Computed values

| compound | theory | result |
|---|---|---|
| Br\|Ge2\|H at −0.45% strain with 19.35×10¹² holes per cm² | Our DFT code (LDA, charged gate) | Stark-effect gap shift ΔEg 28 meV; capacitance equivalent thickness 1.38 nm |
| Br\|Si3\|H at +3% strain with 24×10¹² holes per cm² | r2SCAN meta-GGA | Stark-effect gap shift ΔEg 34 meV; capacitance equivalent thickness 1.39 nm |
| H–Si2Ge2–H layer under 1.7% compression with an areal electron density of 1.5×10¹³ per square centimeter | Our DFT code (LDA, rigid bands) | Stark-effect gap shift ΔEg -121 meV |
| CN\|Ge1Si1\|H at +0.7% strain with 25×10¹² electrons per cm² | Quantum ESPRESSO (PBE, charged gate) | Stark-effect gap shift ΔEg 43 meV |